Au₄La₂Ge₃Sb (P-4m2, no. 115)
functional: DFT-r2SCAN
absorption cross section per unit volume of a small sphere in water from 400 to 700 nm: 15 μm²/μm³
absorption cross section per unit volume of a small sphere in water from 700 to 1350 nm: 4.9 μm²/μm³

TiHfAs₂ (P-3m1, no. 164)
functional: DFT-r2SCAN
absorption cross section per unit volume of a small sphere in water from 400 to 700 nm: 15 μm²/μm³
absorption cross section per unit volume of a small sphere in water from 700 to 1350 nm: 7.4 μm²/μm³

Zn₅Au₅Ag₂ (C2/m, no. 12)
functional: DFT-r2SCAN
absorption cross section per unit volume of a small sphere in water from 400 to 700 nm: 18 μm²/μm³
absorption cross section per unit volume of a small sphere in water from 700 to 1350 nm: 1.6 μm²/μm³

Rh₄Sc₃Si₄ (Immm, no. 71)
functional: DFT-r2SCAN
absorption cross section per unit volume of a small sphere in water from 400 to 700 nm: 15 μm²/μm³
absorption cross section per unit volume of a small sphere in water from 700 to 1350 nm: 5.1 μm²/μm³

Mn₃Si (I4/mmm, no. 139)
functional: DFT-r2SCAN
absorption cross section per unit volume of a small sphere in water from 400 to 700 nm: 11 μm²/μm³
absorption cross section per unit volume of a small sphere in water from 700 to 1350 nm: 4.2 μm²/μm³

Zr3Pt4 (R-3)
functional: DFT-r2SCAN
absorption cross section per unit volume of a small sphere in water from 400 to 700 nm: 13 μm²/μm³
absorption cross section per unit volume of a small sphere in water from 700 to 1350 nm: 4.8 μm²/μm³

Ru₆WSc₅ (Cmmm, no. 65)
functional: DFT-r2SCAN
absorption cross section per unit volume of a small sphere in water from 400 to 700 nm: 11 μm²/μm³
absorption cross section per unit volume of a small sphere in water from 700 to 1350 nm: 6.6 μm²/μm³

Ba2Ca6Rh (Fm-3m)
functional: DFT-r2SCAN
absorption cross section per unit volume of a small sphere in water from 400 to 700 nm: 46 μm²/μm³
absorption cross section per unit volume of a small sphere in water from 700 to 1350 nm: 11 μm²/μm³

V₃C₂ (Cmcm, no. 63)
functional: DFT-r2SCAN
absorption cross section per unit volume of a small sphere in water from 400 to 700 nm: 13 μm²/μm³
absorption cross section per unit volume of a small sphere in water from 700 to 1350 nm: 4.0 μm²/μm³

Ga₂VNb₂ (P4/mbm, no. 127)
functional: DFT-r2SCAN
absorption cross section per unit volume of a small sphere in water from 400 to 700 nm: 12 μm²/μm³
absorption cross section per unit volume of a small sphere in water from 700 to 1350 nm: 4.9 μm²/μm³

Ni2RhPdSi2 (P4mm)
functional: DFT-r2SCAN
absorption cross section per unit volume of a small sphere in water from 400 to 700 nm: 13 μm²/μm³
absorption cross section per unit volume of a small sphere in water from 700 to 1350 nm: 4.1 μm²/μm³

Pd₃FeSc₄ (P4/mmm, no. 123)
functional: DFT-r2SCAN
absorption cross section per unit volume of a small sphere in water from 400 to 700 nm: 28 μm²/μm³
absorption cross section per unit volume of a small sphere in water from 700 to 1350 nm: 6.3 μm²/μm³

Ti3Ga2Al (C2/c)
functional: DFT-r2SCAN
absorption cross section per unit volume of a small sphere in water from 400 to 700 nm: 14 μm²/μm³
absorption cross section per unit volume of a small sphere in water from 700 to 1350 nm: 4.2 μm²/μm³

Pd₈Ti₂Y (C2/m, no. 12)
functional: DFT-r2SCAN
absorption cross section per unit volume of a small sphere in water from 400 to 700 nm: 11 μm²/μm³
absorption cross section per unit volume of a small sphere in water from 700 to 1350 nm: 4.8 μm²/μm³

InNiSm (P-62m, no. 189)
functional: DFT-r2SCAN
absorption cross section per unit volume of a small sphere in water from 400 to 700 nm: 15 μm²/μm³
absorption cross section per unit volume of a small sphere in water from 700 to 1350 nm: 6.0 μm²/μm³

Ca₂SrSi₆ (C2/m, no. 12)
functional: DFT-r2SCAN
absorption cross section per unit volume of a small sphere in water from 400 to 700 nm: 8.9 μm²/μm³
absorption cross section per unit volume of a small sphere in water from 700 to 1350 nm: 2.6 μm²/μm³

BiAu₂Y (Fm-3m, no. 225)
functional: DFT-r2SCAN
absorption cross section per unit volume of a small sphere in water from 400 to 700 nm: 17 μm²/μm³
absorption cross section per unit volume of a small sphere in water from 700 to 1350 nm: 4.1 μm²/μm³

Cu₂Ni₂Ca₃P₄ (P-3m1, no. 164)
functional: DFT-r2SCAN
absorption cross section per unit volume of a small sphere in water from 400 to 700 nm: 19 μm²/μm³
absorption cross section per unit volume of a small sphere in water from 700 to 1350 nm: 9.3 μm²/μm³

GaFeU (P-62m, no. 189)
functional: DFT-r2SCAN
absorption cross section per unit volume of a small sphere in water from 400 to 700 nm: 14 μm²/μm³
absorption cross section per unit volume of a small sphere in water from 700 to 1350 nm: 4.1 μm²/μm³

AlPt₆Ba₂Ge (C2/m, no. 12)
functional: DFT-r2SCAN
absorption cross section per unit volume of a small sphere in water from 400 to 700 nm: 14 μm²/μm³
absorption cross section per unit volume of a small sphere in water from 700 to 1350 nm: 5.6 μm²/μm³

Zn₂IrLa₈ (C2/m, no. 12)
functional: DFT-r2SCAN
absorption cross section per unit volume of a small sphere in water from 400 to 700 nm: 17 μm²/μm³
absorption cross section per unit volume of a small sphere in water from 700 to 1350 nm: 3.7 μm²/μm³

ZrCaAs₂ (R-3m, no. 166)
functional: DFT-r2SCAN
absorption cross section per unit volume of a small sphere in water from 400 to 700 nm: 16 μm²/μm³
absorption cross section per unit volume of a small sphere in water from 700 to 1350 nm: 4.4 μm²/μm³

AuY₄Se₂S (P2/m, no. 10)
functional: DFT-r2SCAN
absorption cross section per unit volume of a small sphere in water from 400 to 700 nm: 27 μm²/μm³
absorption cross section per unit volume of a small sphere in water from 700 to 1350 nm: 11 μm²/μm³

Ba2InGe3 (Cm)
functional: DFT-r2SCAN
absorption cross section per unit volume of a small sphere in water from 400 to 700 nm: 11 μm²/μm³
absorption cross section per unit volume of a small sphere in water from 700 to 1350 nm: 6.3 μm²/μm³

Pt₃Mg₂Sc₃ (P6₃/mcm, no. 193)
functional: DFT-r2SCAN
absorption cross section per unit volume of a small sphere in water from 400 to 700 nm: 21 μm²/μm³
absorption cross section per unit volume of a small sphere in water from 700 to 1350 nm: 4.5 μm²/μm³

PtRuNi₆ (P4/mmm, no. 123)
functional: DFT-r2SCAN
absorption cross section per unit volume of a small sphere in water from 400 to 700 nm: 11 μm²/μm³
absorption cross section per unit volume of a small sphere in water from 700 to 1350 nm: 3.3 μm²/μm³

Pt₂PdV (I4/mmm, no. 139)
functional: DFT-r2SCAN
absorption cross section per unit volume of a small sphere in water from 400 to 700 nm: 8.6 μm²/μm³
absorption cross section per unit volume of a small sphere in water from 700 to 1350 nm: 2.9 μm²/μm³

In₄GeS₃ (Pmmn, no. 59)
functional: r²SCAN+rVV10
absorption cross section per unit volume of a small sphere in water from 400 to 700 nm: 14 μm²/μm³
absorption cross section per unit volume of a small sphere in water from 700 to 1350 nm: 7.9 μm²/μm³

Cu₂CaSi (P6₃/mmc, no. 194)
functional: DFT-r2SCAN
absorption cross section per unit volume of a small sphere in water from 400 to 700 nm: 27 μm²/μm³
absorption cross section per unit volume of a small sphere in water from 700 to 1350 nm: 5.3 μm²/μm³

Cu₆PdMg₁₂ (Im-3, no. 204)
functional: DFT-r2SCAN
absorption cross section per unit volume of a small sphere in water from 400 to 700 nm: 11 μm²/μm³
absorption cross section per unit volume of a small sphere in water from 700 to 1350 nm: 1.7 μm²/μm³

Y2Cu2Ga3 (C2/m)
functional: DFT-r2SCAN
absorption cross section per unit volume of a small sphere in water from 400 to 700 nm: 16 μm²/μm³
absorption cross section per unit volume of a small sphere in water from 700 to 1350 nm: 5.5 μm²/μm³

ZnNiGe (I4/mmm, no. 139)
functional: DFT-r2SCAN
absorption cross section per unit volume of a small sphere in water from 400 to 700 nm: 20 μm²/μm³
absorption cross section per unit volume of a small sphere in water from 700 to 1350 nm: 5.9 μm²/μm³